Computed values

Calculations on AlAu₅ [C2/m] with DFT (r2SCAN) yield a density of 16.37 g/cm^3, an energy above the lowest-energy combination of other phases of 35 meV/atom, an E_coh per atom of 3.59 eV/atom and an electronic density of states at the Fermi level N(EF) of 0.27 per eV per atom. Calculations on Ga₂CuSr₃ [C2/c] with DFT (r2SCAN) yield a density of 4.29 g/cm^3, an energy above the lowest-energy combination of other phases of 43 meV/atom, an E_coh per atom of 2.81 eV/atom and an electronic density of states at the Fermi level N(EF) of 0.71 per eV per atom. With r2SCAN+rVV10, we obtain for Cu2MnSiSe4 [Pmn21] a density of 5.11 g/cm^3, an energy above the lowest-energy combination of other phases of 7 meV/atom and an E_coh per atom of 3.91 eV/atom. Calculations on Mg2Si2As3P [C2] with r2SCAN+rVV10 yield a density of 3.32 g/cm^3, an energy above the lowest-energy combination of other phases of 2 meV/atom and an E_coh per atom of 3.68 eV/atom. Calculations on CuTa₂ [I4/mmm] with DFT (r2SCAN) yield a density of 14.70 g/cm^3, an energy above the lowest-energy combination of other phases of 177 meV/atom, an E_coh per atom of 6.43 eV/atom and an electronic density of states at the Fermi level N(EF) of 0.69 per eV per atom. Calculations on GaAlO3 [R32] with r2SCAN+rVV10 yield a density of 5.33 g/cm^3, an energy above the lowest-energy combination of other phases of 15 meV/atom and an E_coh per atom of 5.81 eV/atom. With DFT (r2SCAN), we obtain for IrCuAl2 [Cmme] a density of 9.68 g/cm^3, an energy above the lowest-energy combination of other phases of -39 meV/atom, an E_coh per atom of 5.27 eV/atom and an electronic density of states at the Fermi level N(EF) of 0.08 per eV per atom. Calculations on TmPaO4 [P4/mmm] with DFT (r2SCAN) yield a density of 10.26 g/cm^3 and an energy above the lowest-energy combination of other phases of -146 meV/atom. Calculations on LaScIr [P4/nmm] with DFT (r2SCAN) yield a density of 8.73 g/cm^3, an energy above the lowest-energy combination of other phases of 8 meV/atom, an E_coh per atom of 5.79 eV/atom and an electronic density of states at the Fermi level N(EF) of 1.08 per eV per atom. With DFT (r2SCAN), we obtain for In₄CdP₄S [R3m] a density of 4.70 g/cm^3, an energy above the lowest-energy combination of other phases of 8 meV/atom and an E_coh per atom of 3.17 eV/atom. Calculations on AgSb₂S₃Cl [P2₁/m] with DFT (r2SCAN) yield a density of 4.97 g/cm^3, an energy above the lowest-energy combination of other phases of 30 meV/atom and an E_coh per atom of 2.99 eV/atom. With DFT (r2SCAN), we obtain for CuZn2InS4 [Pmn21] a density of 4.45 g/cm^3, an energy above the lowest-energy combination of other phases of 8 meV/atom and an E_coh per atom of 3.42 eV/atom. Calculations on Sb₇AsF₄₀ [P1̄] with rev-vdW-DF2 yield a density of 3.97 g/cm^3 and an energy above the lowest-energy combination of other phases of 4 meV/atom. Calculations on Na₂Si₂H [C2/c] with DFT (r2SCAN) yield a density of 1.80 g/cm^3 and an E_coh per atom of 2.84 eV/atom. With DFT (r2SCAN), we obtain for In₃Au₂Ca₃ [P6̄2m] a density of 7.03 g/cm^3, an energy above the lowest-energy combination of other phases of 47 meV/atom, an E_coh per atom of 3.21 eV/atom and an electronic density of states at the Fermi level N(EF) of 0.42 per eV per atom. Calculations on ZnNiCe [P6̄2m] with DFT (r2SCAN) yield a density of 8.12 g/cm^3, an energy above the lowest-energy combination of other phases of 29 meV/atom, an E_coh per atom of 3.73 eV/atom and an electronic density of states at the Fermi level N(EF) of 1.06 per eV per atom.